Computed values

According to r2SCAN meta-GGA, cleavage along a (111) plane decorated with H interstitials in Cu [Fm-3m, #225] (H areal density 18.09 nm⁻², i.e. 1 per 2D primitive cell, uncharged cell, interlayer spacing 2.06 Å at the cut) (remark: not checked against measurements) has a change in the work of rigid separation from the pure host value, per hydrogen atom of -0.36 eV, a peak tensile stress in unrelaxed cleavage of 16.1 GPa and a relative shift of the maximum traction from the pure-crystal value of -27.6 %.